According to DFT (r2SCAN), MgCu₄Ge₂ (space group R-3m, #166) has a calculated band gap of 0.0 eV. According to DFT (r2SCAN), Ta2V3Cu (space group P63/mmc) has a calculated band gap of 0.0 eV. According to hybrid DFT (HSE06), LiIn₂AsO₆ (space group R3, #146) has a calculated band gap of 3.7 eV. At the r2SCAN+rVV10 level, Rb₃Np₂PuSe₆ (space group C2/m, #12) shows a calculated band gap of 0.6 eV.